crystal, space group, system, functional, remark, result
(0001) surface of α-quartz SiO₂ bearing 9.7 geminal silanols per nm², -, "band of the bend of OH bonded to Si (mixed with the antisymmetric Si-O stretch of OH bonded to Si; 6 modes per cell) at the reacting site before the step O-H* + HfCl4 → O-HfCl3* + HCl, lateral cell size 1.4 nm²", r²SCAN+rVV10, not checked against measurements, surface-normal component of the infrared intensity per cell 32 km/mol
a shorted capacitor of polar (Pca21) Hf0.5Zr0.5O2 (001) between Ti-ended TiN(111) electrodes, -, "8 cation planes thick, ordered alloy, rock-salt TiN strained to fit the film, abrupt single-domain model, polarization counted from cubic fluorite, polarized from bottom to top, with one added H atom between cation planes 7 and 8 from the bottom, one per 79 Å², neutral cell, planes counted from the interface that the polarization points away from", r²SCAN+rVV10, not checked against measurements; the film became distorted at an interface, defect-induced Δ(E_band − EF) in cation plane 1 0.00 eV; defect-induced Δ(E_band − EF) in cation plane 2 0.03 eV; defect-induced Δ(E_band − EF) in cation plane 3 0.06 eV; defect-induced Δ(E_band − EF) in cation plane 4 0.09 eV; defect-induced Δ(E_band − EF) in cation plane 5 0.10 eV; defect-induced Δ(E_band − EF) in cation plane 6 0.12 eV
one Si atom on free-standing graphene with a six-atom hole (one ring) whose 6 rim atoms are replaced by O, -, -, rev-vdW-DF2 on r²SCAN+rVV10 geometries, barely checked against measurements, "E_ads at the preferred site (vs. isolated atom, > 0 if bound) 2.78 eV"
oxidation of the Ge–Si bond in GeH(OH)₂-SiH₃ (a cluster model of SiGe) by aqueous H₂O₂ in the presence of HF, -, stepwise oxidation by 1 molar preassociated etchant with 3 added explicit waters, r²SCAN-D4/SMD//B3LYP-D4, "this method missed its lab check; the change with temperature is unreliable; B3LYP-D4 and ωB97M-V disagree, so the saddle may be misplaced; ωB97M-V's barriers for Ge and SiGe are far above those from measured etch rates", log10 of the per-bond transition state theory rate in s⁻¹ at 80 °C with 1 M preformed etchant complex 4.7
"diamond(111), with one H on each top C atom, after adsorbing 1.1 HF per nm²", -, "reaction HF(g) → HF(surface, split or whole), lateral cell area of 0.88 nm²", RPA@PBEsol//r²SCAN+rVV10, "r2SCAN+rVV10 missed its lab check on metals; a rebuilt layer, which a real surface needn't reach; this coverage is unstable against its neighbours, or a lower structure was missed", "avg. reaction energy, zero to current coverage 2.84 eV"
amorphous indium gallium zinc oxide with an atomic ratio of In:Ga:Zn = 5:1:6, -, "Ga atom (neighbours O at 1.82, 1.86, 1.87 and 1.91 Å; nearest metal In at 3.00 Å), defect-free, melt-quenched sample 7", LAK ΔSCF on r²SCAN geometries, not checked against measurements; a learned potential made the glass, "EB(Ga 2p) − ⟨EB(Ga 2p, defect-free film)⟩ 0.21 eV"
amorphous Ga-Zn-O with Ga:Zn = 1:2, -, "Zn atom (bonded to 4 O at 1.90 to 2.08 Å), defect-free, melt-quenched sample 7", r²SCAN, "such values missed their lab check; a learned potential made the glass; the sign means little, as η is near 1", ⁶⁷Zn quadrupole coupling constant (C_Q) -15.6 MHz; quadrupolar asymmetry parameter ηQ 0.93
zinc blende gallium phosphide, -, "Pt-on-Ga substitution (Pt_{Ga}), M_tot = 1 μ_B at q = -2, M_tot = 0 μ_B at q = -3", r²SCAN, such values missed their lab check, emission bandwidth at 0 K for hole capture by a center of charge -3 0.14 eV
cobalt monosilicide (CoSi), "P2₁3, cubic", "He diffusing interstitially, helium pressure of 1 bar, dilute limit assumed, ignoring compound formation", RPBE + harmonic transition-state theory on rescaled r²SCAN geometries and vibrations, not checked against measurements, "log10 P (permeability in atoms/m/s, T = 100 °C) -66.2; log10 P (permeability in atoms/m/s, T = 400 °C) -29.7; log10 P (permeability in atoms/m/s, T = 800 °C) -12.8"
atomic silicon adlayer on the θ-CuAl₂(101) surface with Al/Cu termination, -, simulation cell of 1.41 nm² in the surface plane, RPBE//rev-vdW-DF2, not checked against measurements, "E_f per adsorbate at 0.7 nm⁻² (average, referenced to SiH₄(g) and H₂(g)) 0.11 eV; E_f per adsorbate at 4.3 nm⁻² (average, referenced to SiH₄(g) and H₂(g)) -0.18 eV"
"solution-phase oxidation by HO₂⁻ of the Si–Ge linkage in SiH₂(GeH₃)–GeH₃ (a cluster mimicking SiGe, with water as solvent)", -, "1 extra explicit H2O, 1 M etchant, multistep oxidation", r²SCAN-D4/SMD//B3LYP-D4, "this method missed its lab check; with so few waters the separated reactants lie too high, so the etchant seems too reactive", "free energy of the pre-reaction complex with respect to the isolated reactants at 25 °C 28.6 kJ/mol; first transition-state free energy referenced to the reactants at infinite separation (silicon–oxygen bond formation, 25 °C) 30.4 kJ/mol; Gibbs energy of the addition intermediate at 25 °C measured from the isolated reactants -2.9 kJ/mol; relative Gibbs energy of TS2 at 25 °C (forming Ge–O, breaking Si–Ge and O–O, separated reactants = 0) 0.5 kJ/mol; Gibbs free energy of the product complex relative to the separated reactants at 25 °C -415.6 kJ/mol"
amorphous In-Zn oxide (In:Zn = 1:3), -, "In atom (bonded to 5 O; to 6 O without the defect; 2.55 Å from the defect) at an O vacancy (charge +2; the missing O was bonded to 1 In and 3 Zn; nearest metals Zn at 2.1 Å, Zn at 2.1 Å, In at 2.5 Å, Zn at 2.8 Å and In at 3.3 Å)", r²SCAN, "such values missed their lab check, which had only other elements; a learned potential made the glass", C_Q (e²qQ/h) of ¹¹⁵In -269 MHz; quadrupolar asymmetry parameter ηQ 0.79
O substituting for As near the interface of Al₂O₃ with As-terminated In₀.₅Ga₀.₅As(001), -, "7.3 Å deep in In₀.₅Ga₀.₅As, measured from interface 1 (upper As-terminated (001) face of In₀.₅Ga₀.₅As against Al₂O₃), 2 Ga + 2 In neighbours", r²SCAN, one site in one model; one charge is only metastable; the same calculation in HSE06 missed its lab check, "trap energy ET − EV for the +1/0 transition, with respect to the In₀.₅Ga₀.₅As valence band 0.56 eV; trap energy ET − EV for the +1/-1 transition, with respect to the In₀.₅Ga₀.₅As valence band 0.38 eV; trap energy ET − EV for the 0/-1 transition, with respect to the In₀.₅Ga₀.₅As valence band 0.20 eV"
tantalum hemicarbide (Ta₂C), "P-3m1, trigonal", "nitrogen trapped by the tantalum vacancy, N adjacent to 5 Ta and 1 C, with off-site displacement of host C", r²SCAN, -, Bader charge on N -1.63 e; V_Bader(N) 10.6 Å³
"initially bare hexagonal La2O3(0001), after replacing 3.3 O per nm² by 2 Cl each", -, "reaction O(surface) + Cl2(g) → 2 Cl(surface) + 1/2 O2(g), 1.20 nm² cell", HSE06//r²SCAN+rVV10, "not checked against measurements; a rebuilt layer, which a real surface needn't reach", "avg. reaction energy, zero to current coverage -2.44 eV"
clean Mo(110) surface, -, "surface Mo atom (bonded to 10 Mo, and to 2 C of the adsorbate; 0.1 Å below the adsorbate-free surface's top heavy atom) beside intact adsorbed Cr(CO)6, surface coverage 0.89 nm⁻²", PBEsol ΔSCF on r²SCAN+rVV10 geometries, "its lab check passed, but had no case like this", "Mo 3d5/2 BE (vs. EF, one-point calibration to experiment) 227.47 eV; XPS chemical shift of Mo 3d5/2 from the substrate component -0.43 eV"